* layered hexagonal AlN (space group P6_3/mmc), Al-site Ge (GeAl), 1 in every 16 substituted: GGA-PBEsol cell length a 3.318 Å, cell length c 4.175 Å, average distance from the dopant site to its 5 nearest neighbors 2.039 Å, relative change in volume per atom 1.879 %
* MgZn2SeTe2 (space group Imm2): PBE0@PBE calculated minimum direct band gap 2.777 eV
* InGaSSe (space group R3m), sheet, 2 layers: rSCAN average electron effective mass 0.18 m_e
* SnSi2Ge3(010) surface (space group Imm2), slab thickness 12.0 Å, H-passivated: SCAN conduction band minimum below the vacuum level 3.51 eV
* In2AlAs2Sb(11-20) surface (space group P3m1), 6.5-Å-thick slab: GGA-PBEsol γ_surf 0.59 J m⁻²
* W6Ta (space group P-1): PET-OMat-S (machine-learned potential) atomic volume 16.4 A^3/atom
* Ta2Ga3 (space group P4/m): GGA-PBEsol elastic modulus C33 199.0 GPa, elastic modulus C44 91.84 GPa
* TaMoSe4 (space group C2/m): PBE+D3(BJ) mean interlayer d-spacing 6.281 Å
* TaSnS2Se2 (space group Pm), Sb substituting for Se (next to 2 Sn and 1 Ta), 1 in 8: rev-vdW-DF2 substitution energy 0.92 eV
* α′-Ag3In(111) surface, 9.6-Å-thick slab: r²SCAN work function Φ 4.47 eV
* AlSe (space group C2/m): PBEsol+D3(BJ) calculated VBM–CBM gap 1.13 eV
* SnGe2SiO8 (space group P2), neutral missing O atom (VO) (next to 2 Ge and 1 Sn), 24-atom supercell: PBE+D3 calculated largest eigenvalue gap in the neighborhood of the Fermi level 1.272 eV, calculated energy of the lowest unoccupied state relative to the highest occupied state 1.272 eV
* HfTaSe3Te (space group Pm), Hf-site Y (YHf) (next to 6 Se), 25% Y substitution: optB88-vdW (remark: doubtful) density of states within about 0.4 eV of the Fermi energy 0.368 states/eV per atom
* Ag, (0001)-oriented film, ~12 Å thick, outermost Ag replaced by Au: GGA-PBE mean nearest-neighbour distance 2.917 Å, distance between the outermost atomic planes 9.661 Å, distance from a substituent to the closest unsubstituted atom of the slab 2.961 Å
* In2PN (space group P-4m2), neutral missing N atom (VN), 32-atom supercell: GGA-PBE mean outward NN displacement Δr around the defect 0.074 Å, maximum host-atom displacement Δr_max 0.159 Å
* Pd2CoCuIn8 (space group P422): GGA-PBE density of states within about 0.4 eV of the Fermi energy 0.535 states/eV per atom
* Ge2BiSbTe5(010) surface (space group Cm), 9.1-Å-thick slab: HSEsol (remark: doubtful) valence band maximum below the vacuum level 5.05 eV
* InGaSe2 (space group Cm), sheet, 2 layers: PBE0@PBE calculated VBM–CBM gap 2.48 eV
* CoRu (space group R-3m), (11-20) surface, 5.2 Å film: r²SCAN (remark: doubtful) work function Φ 4.38 eV
* InP, (110)-oriented film, ~8 Å thick, outermost P replaced by As: GGA-PBEsol conduction band minimum below the vacuum level 3.84 eV
* YSc2InN4 (space group I-4m2), neutral missing Y atom (VY), 32-atom supercell: LDA (remark: doubtful: the moment doesn't fit the electron count, so bands are partly filled on this k-mesh) total magnetization of the cell 0.610 Bohr magnetons, largest on-site spin moment 0.074 Bohr magnetons
* monoclinic InTaO4(010) surface, 5.8-Å-thick slab: r²SCAN conduction band minimum below the vacuum level 4.00 eV
* CdHgZnTe3 (space group P3m1), Ga substituting for Cd, 1 in 4: GGA-PBE (remark: doubtful: the moment doesn't fit the electron count, so bands are partly filled on this k-mesh) total magnetization of the cell 0.636 Bohr magnetons, largest on-site spin moment 0.101 Bohr magnetons
* Hf2ZrGeO8 (space group P2/m), neutral Li interstitial (Li(i)), 24-atom cell, μ_i = μ_i(pure element): r²SCAN E_f -0.39 eV